At the LDA level, Zr$_{2}$PtGa$_{2}$ (space group No. 127) shows a density of states within about 0.2 eV of the Fermi level of 0.386 states/eV per atom. According to HSEsol, a thin (10$\bar{1}$0)-oriented layer of Zr$_{6}$CO$_{2}$ (approximately 15 Å thick, indexed in the ordered unit cell, with Se on the outermost O sites) has a density of states within about 0.2 eV of the Fermi level of 0.598 states/eV per atom. According to r²SCAN-L, NaCrF$_{6}$ (space group No. 225) has a density of states within about 0.2 eV of the Fermi level of 0.972 states/eV per atom, a spin polarisation near the Fermi level of 100 % and a largest spin moment on one atom of 1.027 μB. According to r2SCAN, a thin (100)-oriented layer of La$_{2}$SnSe$_{5}$ (approximately 12 Å thick, indexed in the ordered unit cell, with Te on the outermost Se sites) has a density of states within about 0.2 eV of the Fermi level of 0.103 states/eV per atom. According to r2SCAN, a (11$\bar{2}$0)-oriented surface of stannous telluride (SnTe) (space group No. 194) (10.8 Å thick layer) has a density of states within about 0.2 eV of the Fermi level of 0.150 states/eV per atom. According to OFR2, Ca$_{2}$Mg$_{3}$Y (space group No. 123) has a density of states within about 0.2 eV of the Fermi level of 0.975 states/eV per atom. According to rev-vdW-DF2, MgHfZn (100) (space group No. 129) (4.8 Å thick layer) has a density of states within about 0.2 eV of the Fermi level of 0.380 states/eV per atom. According to PBEsol, Au$_{3}$Cu$_{2}$In (010) (space group No. 65) (19.4 Å thick layer) has a density of states within about 0.2 eV of the Fermi level of 0.316 states/eV per atom.